Calculations on Au2LaSb [Pmmn] with r2SCAN yield a calculated band gap of 0.00 eV. With r2SCAN, we obtain for IrRhCo4 [F-43m] a calculated band gap of 0.00 eV. Calculations on Pt4Cu3CaO12 [Im-3] with HSE06 yield a calculated band gap of 2.01 eV. Calculations on K3CeY3Se8 [R-3m] with HSE06 yield a calculated band gap of 2.01 eV. With r2SCAN, we obtain for ScRuPdSn [F-43m] a calculated band gap of 0.00 eV. Calculations on VPu2Cl8 [C2/m] with HSE06 yield a calculated band gap of 2.16 eV. With HSE06, we obtain for Sn2Mg6Si [Immm] a calculated band gap of 0.34 eV. Calculations on RbClF4 [I4/mcm] with HSE06 yield a calculated band gap of 5.54 eV. Calculations on RhMnSrP2 [I-4m2] with r2SCAN yield a calculated band gap of 0.00 eV. With HSE06, we obtain for V2TaHg2S6 [P-1] a calculated band gap of 0.00 eV. Calculations on MoGd2Ra3O9 [P-3m1] with HSE06 yield a calculated band gap of 3.12 eV. In experiments on K3WO3F3 (monoclinic, Cm), the band gap is 4.3 eV (298 K). Calculations on K3WO3F3 [R3] with HSE06 yield a calculated band gap of 6.21 eV. Calculations on AmCrSrBaO6 [C2/c] with HSE06 yield a calculated band gap of 1.75 eV. With HSE06, we obtain for CdRa2O2Cl2 [C2/m] a calculated band gap of 4.46 eV. Calculations on Tl2LiPSe4 [I-4] with HSE06 yield a calculated band gap of 2.18 eV. With HSE06, we obtain for CsRb2OsO4 [I-4m2] a calculated band gap of 1.76 eV.